r2SCAN+rVV10 gives WN(0001) [P-6m2]/GdTaO4(001) [P2/c] a d_min (film–substrate) of 1.96 angstrom and an interface dipole potential step ΔV of 0.611 eV. r2SCAN+rVV10 gives ZrMo2(110) [Fd-3m]/BiVO4(010) [Pbcn] a d_min (film–substrate) of 2.08 angstrom and an interface dipole potential step ΔV of -0.882 eV. r2SCAN+rVV10 predicts that TiN(100) [Fm-3m]/CaPtO3(010) [Cmcm], coincidence cell 3 has a d_min (film–substrate) of 1.88 angstrom and an interface dipole potential step ΔV of -3.84 eV. r2SCAN+rVV10 gives Ti2AlN(0001) [P63/mmc]/AlP(110) [F-43m], coincidence cell 2 a d_min (film–substrate) of 2.40 angstrom and an interface dipole potential step ΔV of 0.436 eV. r2SCAN+rVV10 predicts that Pt(111) [Fm-3m]/La2O2Se(0001) [P-3m1], coincidence cell 3 has a d_min (film–substrate) of 2.10 angstrom and an interface dipole potential step ΔV of 1.95 eV. r2SCAN+rVV10 gives P63/mmc Tb(0001) on R-3m Bi2Se3(0001) a d_min (film–substrate) of 2.67 angstrom and an interface dipole potential step ΔV of -1.46 eV. r2SCAN+rVV10 predicts that Pm-3m NiAl(110) on I-42d AgGaTe2(110) has a d_min (film–substrate) of 2.31 angstrom and an interface dipole potential step ΔV of 0.515 eV. r2SCAN+rVV10 gives ScPt(110) [Pm-3m]/RbHgF3(100) [Pm-3m], coincidence cell 2 a d_min (film–substrate) of 1.86 angstrom and an interface dipole potential step ΔV of -0.859 eV. r2SCAN+rVV10 predicts that Ta2C(10-10) [P-3m1]/HfO2(100) [Pca21] has a d_min (film–substrate) of 2.03 angstrom and an interface dipole potential step ΔV of 0.0533 eV. r2SCAN+rVV10 gives Fm-3m Ir(111) on R-3 CaSnO3(0001) a d_min (film–substrate) of 2.95 angstrom and an interface dipole potential step ΔV of 2.16 eV. r2SCAN+rVV10 predicts that FePt(101) [P4/mmm]/RhF3(11-20) [R-3c] has a d_min (film–substrate) of 1.86 angstrom and an interface dipole potential step ΔV of -2.41 eV. r2SCAN+rVV10 gives Pb(110) [Fm-3m]/Sb2Se3(100) [Pnma] a d_min (film–substrate) of 3.05 angstrom and an interface dipole potential step ΔV of -0.451 eV. r2SCAN+rVV10 predicts that TaN(10-11) [P-62m]/Ni3Sn4(100) [C2/m] has a d_min (film–substrate) of 1.88 angstrom and a contact potential difference V_CPD of -0.298 eV. r2SCAN+rVV10 predicts that MoO2(10-1) [P21/c]/Li2PdO2(001) [Immm], coincidence cell 2 has a d_min (film–substrate) of 1.93 angstrom and an interface dipole potential step ΔV of 0.647 eV. r2SCAN+rVV10 gives TiAl(101) [P4/mmm]/GaPO4(0001) [P3121] a d_min (film–substrate) of 1.97 angstrom and an interface dipole potential step ΔV of -1.00 eV. r2SCAN+rVV10 predicts that Ti5Te4(100) [I4/m]/Ca2SiO4(010) [Pnma] has a d_min (film–substrate) of 2.01 angstrom and an interface dipole potential step ΔV of 1.57 eV. r2SCAN+rVV10 gives Nb(110) [Im-3m]/SrF2(110) [Fm-3m], coincidence cell 2 a d_min (film–substrate) of 2.13 angstrom and an interface dipole potential step ΔV of 2.56 eV. r2SCAN+rVV10 predicts that Co(110) [Fm-3m]/AlInAs2(100) [P-4m2] [zincblende (110)] has a d_min (film–substrate) of 2.44 angstrom and an interface dipole potential step ΔV of 0.0244 eV. r2SCAN+rVV10 gives Pnma NiSi(001) on Pnnm In4Se3(010) a d_min (film–substrate) of 2.38 angstrom and an interface dipole potential step ΔV of 0.324 eV. r2SCAN+rVV10 predicts that TiN(100) [Fm-3m]/Cu2HgGeS4(110) [I-42m] has a d_min (film–substrate) of 1.96 angstrom and an interface dipole potential step ΔV of -2.68 eV. r2SCAN+rVV10 gives PbS(110) [Fm-3m]/Y3Al5O12(110) [Ia-3d] a d_min (film–substrate) of 2.18 angstrom. r2SCAN+rVV10 predicts that V2GaC(0001) [P63/mmc]/TiO2(101) [I41/amd] has a d_min (film–substrate) of 1.84 angstrom and an interface dipole potential step ΔV of -0.205 eV. r2SCAN+rVV10 predicts that Al(100) [Fm-3m]/NaRhO2(10-14) [R-3m] has a d_min (film–substrate) of 1.82 angstrom and an interface dipole potential step ΔV of 1.23 eV. r2SCAN+rVV10 gives Fm-3m Ca(100) on Aem2 Bi2TeO5(100) a d_min (film–substrate) of 2.10 angstrom and an interface dipole potential step ΔV of -1.14 eV.